DFT results

Experiment gives YMn2Si2 (I4/mmm) an ordered moment of 2.4 μB (for Mn). Within PBEsol, YMn2Si2 [I4/mmm] is found to have a DOS within ~0.2 eV of E_F of 0.517 states/eV per atom, a degree of spin polarisation around E_F of -6.62 % and a maximum local spin moment of 1.787 Bohr magnetons.
Within PET-MAD-S 1.6 (machine-learned potential), Cd2Hg4S3Te3 [P3m1] is found to have a cell volume per atom of 30.3 Å³/atom.
strontium hafnium oxide [P4/mbm] was studied in WC, where its total energy with respect to the Pm-3m structure equals -23.52 meV atom⁻¹.
open-framework Si (Si24) [Cmcm] was studied in revPBE (remark: doubtful: it includes the strain energy of another functional's geometry), where its energy difference ΔE relative to the diamond-type (A4) structure equals 84.61 meV atom⁻¹.